{"compound": "Mg5HgS4Te2", "space_group": "P3m1", "method": "DFT-LDA", "calculated smallest valence-to-conduction band gap at the same k-point [eV]": 0.356}
{"compound": "C₁₈H₁₆Cl₂N₄Pd", "space_group": "P1̄, no. 2", "system": "external pressure of 1.5 GPa", "method": "HSE06+D3", "calculated energy gap [eV]": 4.18}
{"compound": "InHgCsF₆", "space_group": "P312, no. 149", "method": "OFR2", "remark": "doubtful", "direction-averaged hole mass mh (harmonic mean) [m_0]": 7.839}
{"compound": "Al₂GeSe", "space_group": "I4̄2d, no. 122", "system": "biaxially strained by -2.4% in the (001) plane", "method": "DFT (PBEsol)", "atomic volume [Å^3/atom]": 23.2}
{"compound": "Ti3Pt", "space_group": "Pm-3n", "method": "DFT (PBEsol)", "density of states within about 0.2 eV of the Fermi energy [states/eV per atom]": 1.230, "GH [GPa]": 64.59, "Young's modulus E in the Hill approximation [GPa]": 172.3, "elastic tensor component C11 [GPa]": 275.8, "elastic tensor component C12 [GPa]": 120.8, "elastic tensor component C44 [GPa]": 57.16}
{"compound": "BaPdPO6", "space_group": "P312", "method": "TM", "atomic volume [Å^3/atom]": 13.5}
{"compound": "Cu₃Ni₄", "space_group": "I4/mmm, no. 139", "system": "biaxially strained by -0.75% in the (001) plane", "method": "EAM (force field)", "strain energy Es [meV atom⁻¹]": 0.673, "mean in-plane stress σ∥ (positive = tensile) [GPa]": -1.301}
{"compound": "Pt₉Pd₃Sc₂Mg₂", "space_group": "Cm, no. 8", "system": "ordered, space group Cm, 33% unlike pairs", "method": "DFT (PBEsol)", "calculated energy gap [eV]": 0.00}